Simulation summary

We ran r2SCAN+rVV10 on the reaction Si-Si + H2 → Si-H + H-Si of one molecule with one Si-Si bond in a-Si:H (10% H, H₁₂Si₁₀₈ cell) (at one 2.34 Å bond picked for a low transition state, with the attacked Si bonded to 4 Si, and the leaving Si to 4 Si at angles of 93°, 104° and 139° to the bond, with the molecule beside it, before it reacts) (remark: a learned potential made the glass) and found that its interatomic distance between the attacked and leaving silicon atoms is 2.34 Å, its Si···H separation of the attacked centre and the guest molecule's attacking atom is 3.10 Å, its distance between the molecule's attacking and transferred hydrogen atoms is 0.76 Å and its d(Si_leaving–H_transferred) is 3.19 Å.
We ran r2SCAN+rVV10 on the reaction Si-Si + H2O → Si-OH + H-Si of one molecule with one Si-Si bond in hydrogenated amorphous silicon carbide (SiC:H) with 42% H (modelled as Si40C44H60) (at one 2.41 Å bond picked as typical, with the attacked Si bonded to 3 C and 1 Si, and the leaving Si to 3 C and 1 Si at angles of 100°, 104° and 118° to the bond, in the product) (remark: the glass is a bond-switching model) and found that its interatomic distance between the attacked and leaving silicon atoms is 3.32 Å, its distance of the molecule's oxygen atom from the attacked silicon atom is 1.68 Å, its interatomic distance between the reacting molecule's O and the migrating H is 3.66 Å and its d(Si_leaving–H_transferred) is 1.48 Å.